SnSr2S3 (Immm) / r2SCAN+rVV10 / shear elastic modulus 31.7 GPa / E 80.0 GPa / Poisson's ratio 0.26 / calculated density 4.09 g/cm^3 / B 56.3 GPa / universal anisotropy factor AU 1.3
RhBaNaH6 (F-43m) / DFT-r2SCAN / number of 5p electrons per barium atom in filled states 6.0 / centroid of the occupied Ba 5p PDOS (E_VBM = 0) -10.77 eV / number of 4d electrons per rhodium atom in filled states 8.4 / centroid of the occupied Rh 4d PDOS (E_VBM = 0) -0.91 eV / number of 1s electrons per hydrogen atom in filled states 1.3 / centroid of the occupied H 1s PDOS (E_VBM = 0) -1.67 eV
CoZrC (P-62m) / DFT-r2SCAN / resistivity × MFP, worst axis 43.2 ×10⁻¹⁶ Ω m²
hexagonal InFeO3 / r2SCAN+U / electric field gradient Vzz at Fe -3.66 ×10²¹ V/m² / quadrupole asymmetry parameter for iron 0.44 / electric field gradient Vzz at In 9.01 ×10²¹ V/m² / quadrupole asymmetry parameter for indium 0.01 / magnitude of the In quadrupole coupling constant 168 MHz / In NQR frequency ν_NQR (highest line) 28.0 MHz
Zn5PtZr6 (Immm) / DFT-r2SCAN (remark: metallic, and in good metals electrons carry most of the heat) / K/μ 3.39 / longitudinal sound velocity 4.59 km s⁻¹ / vt 2.11 km s⁻¹ / Debye velocity 2.38 km s⁻¹ / Debye temperature (ΘD) 268 K / minimum lattice thermal conductivity κ_min 0.70 W/m-K
rock-salt americium monosulfide / DFT-r2SCAN / unscreened Drude plasma energy 1.74 eV / lowest volume plasmon energy Ep 12.84 eV / solar energy absorption of an opaque layer 67 % / luminous transmittance T_lum for a 10 nm thin film 58 % / absorptive part ε2 of the interband dielectric function averaged from 800 to 2500 nm 11
Fe20Zr3B6 (Fm-3m) / DFT-r2SCAN / on-site magnetic moment m_B -0.21 Bohr magnetons
Cr2Ba2CsF11 (I4/mmm) / r2SCAN with spin–orbit coupling / orbital moment of Cr for c-axis magnetisation -0.024 Bohr magnetons / m_orb(Cr) for M ∥ a -0.025 Bohr magnetons
Pd4Zr3P4 (Immm) / DFT-r2SCAN / resistivity × MFP, worst axis 40.0 ×10⁻¹⁶ Ω m²
Zn3RhCa2 (P63/mmc) / DFT-r2SCAN / number of 4d electrons per rhodium atom in filled states 8.9 / DOS-weighted average of E − EF over occupied Rh 4d states -2.03 eV / number of 3d electrons per zinc atom in filled states 10 / DOS-weighted average of E − EF over occupied Zn 3d states -7.30 eV
InPtV6 (Pm-3) / DFT-r2SCAN / logarithmic derivative of the magnetic moment with respect to volume 5.52 / B 151 GPa
CuPt4RhFe2 (P4mm) / DFT-r2SCAN / DOS at EF with SOC 0.62 per eV per atom / atomisation energy per atom including spin-orbit effects 5.09 eV per atom
ULi2Rb3Cl9 (P-3m1) / r2SCAN+U / E_form -2.17 eV per atom
PtSmGe (Pnma) / DFT-r2SCAN / D(EF) 0.46 per eV per atom
Pu3AgRb2O12 (R-3m) / r2SCAN+U / magnetization M 0.06 μ_B/atom
C28H22Cl2CuN6O2S2 (P-1) / r2SCAN+rVV10 shifted to the HSE06 gap / n (λ = 589 nm, E at 35° to a) 1.60 / real part of the refractive index at 589 nm with the electric field 30° off the b axis 1.92 / n at 589 nm along the indicatrix axis 31° from the crystallographic c axis 2.21
Sc2YNa3Te6 (C2/m) / r2SCAN+rVV10 / CBM effective mass 0.62 m_0
Zn2Ba3 (P4/mmm) / DFT-r2SCAN / shear elastic modulus 11.8 GPa / E 28.6 GPa / Poisson's ratio 0.21 / calculated density 4.52 g/cm^3 / B 16.6 GPa / universal anisotropy factor AU 0.08
AuNb6Ta5 (Immm) / DFT-r2SCAN / hyperbolic window width 0.00 eV / absorptive part ε2 of the interband dielectric function averaged from 800 to 2500 nm 60
Al5PtY (P4/mmm) / DFT-r2SCAN / compression modulus 102 GPa
triiron aluminide (I4/mmm) / DFT-r2SCAN / nearest-neighbour Fe–Al distance 2.52 Å / nearest-neighbour Fe–Fe distance 2.52 Å
Zn2Rb5FrO5 (Cm) / DFT-r2SCAN / energy offset between the first and second valence bands 0.00 eV
Na5BaBr7 (Cmcm) / r2SCAN+rVV10 / nearest-neighbour Na–Br distance 2.85 Å / nearest-neighbour Ba–Br distance 3.18 Å
ScCeSi3 (Cmcm) / DFT-r2SCAN / D(EF) 0.67 per eV per atom
Co3NiSe4 (P-43m) / DFT-r2SCAN / number of 3d electrons per nickel atom in filled states 8.8 / DOS-weighted average of E − EF over occupied Ni 3d states -2.11 eV / number of 3d electrons per cobalt atom in filled states 7.6 / DOS-weighted average of E − EF over occupied Co 3d states -2.74 eV / number of 4p electrons per selenium atom in filled states 4.6 / DOS-weighted average of E − EF over occupied Se 4p states -3.93 eV
SnInHf6 (P4/mmm) / DFT-r2SCAN / average net Bader charge per Hf atom 0.47 e / average net Bader charge per In atom -1.31 e / average net Bader charge per Sn atom -1.51 e
NpMg2CaO6 (R3) / DFT-r2SCAN / effective mass of electrons in the (001) plane 24 m_0
RhEuSr3O6 (R-3c) / DFT-r2SCAN / E_form -2.65 eV per atom
RuTa8Ti2 (C2/m) / DFT-r2SCAN / calculated E_gap 0.00 eV
Fe14MoSi (Cmmm) / DFT-r2SCAN / nearest-neighbour Fe–Fe distance 2.45 Å / nearest-neighbour Fe–Si distance 2.49 Å / nearest-neighbour Mo–Fe distance 2.49 Å
SrYIO6 (P-31c) / DFT-r2SCAN / hull distance 21 meV atom⁻¹ / atomisation energy per atom 4.77 eV per atom / calculated density 4.82 g/cm^3 / E_form (SOC) -2.069 eV per atom
LaNiAl2 (Cmcm) / DFT-r2SCAN / number of 3p electrons per aluminum atom in filled states 2.2 / DOS-weighted average of E − EF over occupied Al 3p states -2.68 eV